{"compound": "amorphous InGaZnO4 (cooled at 270 K/ps)", "system": "O atom (bonded to 4 Zn; 3.50 Å from the defect) at an O vacancy (charge +2; the missing O was bonded to 1 In, 1 Ga and 2 Zn; nearest metals Zn at 1.6 Å, In at 2.3 Å, Zn at 2.3 Å, Ga at 2.7 Å and In at 3.4 Å)", "method": "r²SCAN", "remark": "such values missed their lab check; a learned potential made the glass", "quadrupole coupling C_Q of ¹⁷O [MHz]": 3.24, "field-gradient asymmetry η": 0.54}